Computed values

## orthorhombic TiPtSi (space group Pnma), interstitial C atom (C_i)
r2SCAN results
binding energy of a single interstitial C atom: -2.12 eV
lattice volume expansion due to a single carbon interstitial: 5.8 Å³
Δμ_tot of the cell upon incorporation of a single C atom: 0.00 μ_B

## orthorhombic BaNiO2 (space group Cmcm), interstitial C atom (C_i)
r²SCAN+U results
binding energy of a single interstitial C atom: -1.95 eV
lattice volume expansion due to a single carbon interstitial: 13.7 Å³
Δμ_tot of the cell upon incorporation of a single C atom: 0.00 μ_B

## rhombohedral Sr7Nb6O21 (space group R-3), interstitial C atom (C_i)
r2SCAN results
binding energy of a single interstitial C atom: -3.33 eV
lattice volume expansion due to a single carbon interstitial: 4.8 Å³
Δμ_tot of the cell upon incorporation of a single C atom: 0.00 μ_B

## tetragonal Nb2RuB2 (space group P4/mnc), interstitial C atom (C_i)
r2SCAN results
binding energy of a single interstitial C atom: -0.85 eV
lattice volume expansion due to a single carbon interstitial: 6.7 Å³
Δμ_tot of the cell upon incorporation of a single C atom: 0.00 μ_B

## monocalcium aluminate-II, interstitial C atom (C_i)
r2SCAN results
remark: with one O atom pushed out of its site
binding energy of a single interstitial C atom: -5.64 eV

## orthorhombic Hf3GeN (space group Cmcm), interstitial C atom (C_i)
r2SCAN results
binding energy of a single interstitial C atom: -0.98 eV
lattice volume expansion due to a single carbon interstitial: 8.1 Å³
Δμ_tot of the cell upon incorporation of a single C atom: 0.00 μ_B

## tetragonal HfTa2N (space group P4/nmm), interstitial C atom (C_i)
r2SCAN results
remark: sensitive to the k-mesh
binding energy of a single interstitial C atom: 1.58 eV

## triclinic Ge3Si13 (space group P1), interstitial C atom (C_i)
r2SCAN results
binding energy of a single interstitial C atom: -3.31 eV
lattice volume expansion due to a single carbon interstitial: 8.0 Å³
Δμ_tot of the cell upon incorporation of a single C atom: 0.00 μ_B

## tetragonal Ti3Pd12Cd (space group P4/mmm), interstitial C atom (C_i)
BEEF-vdW results
binding energy of a single interstitial C atom: -1.79 eV
lattice volume expansion due to a single carbon interstitial: 8.4 Å³
Δμ_tot of the cell upon incorporation of a single C atom: 0.00 μ_B

## orthorhombic Ba5Ga6O14 (space group Cmc21), interstitial C atom (C_i)
r2SCAN results
remark: with one O atom pushed out of its site
binding energy of a single interstitial C atom: -3.03 eV
lattice volume expansion due to a single carbon interstitial: 13.2 Å³

## tetragonal BiIn4Te3 (space group I4/mmm), interstitial C atom (C_i)
r²SCAN+rVV10 results
binding energy of a single interstitial C atom: -3.36 eV
lattice volume expansion due to a single carbon interstitial: 9.2 Å³
Δμ_tot of the cell upon incorporation of a single C atom: 0.00 μ_B

## ScHf4N5 (space group R-3m), interstitial C
r2SCAN results
remark: with one N atom pushed out of its site
binding energy of a single interstitial C atom: -4.08 eV
lattice volume expansion due to a single carbon interstitial: 11.9 Å³

## Pd4Au3 (space group R-3m), interstitial C
r2SCAN results
binding energy of a single interstitial C atom: -0.22 eV
lattice volume expansion due to a single carbon interstitial: 7.5 Å³
Δμ_tot of the cell upon incorporation of a single C atom: -3.8 μ_B

## hexagonal WCo7 (space group P-6m2), interstitial C atom (C_i)
r2SCAN results
binding energy of a single interstitial C atom: -0.83 eV
lattice volume expansion due to a single carbon interstitial: 8.6 Å³
Δμ_tot of the cell upon incorporation of a single C atom: 1.55 μ_B

## L12 hafnium trialuminide, interstitial C atom (C_i)
r2SCAN results
binding energy of a single interstitial C atom: -1.02 eV
lattice volume expansion due to a single carbon interstitial: 7.9 Å³
Δμ_tot of the cell upon incorporation of a single C atom: 0.00 μ_B

## monoclinic Zr2V2C3 (space group C2/m), C interstitial (C_i)
r2SCAN results
binding energy of a single interstitial C atom: -0.06 eV
lattice volume expansion due to a single carbon interstitial: 1.3 Å³
Δμ_tot of the cell upon incorporation of a single C atom: 0.00 μ_B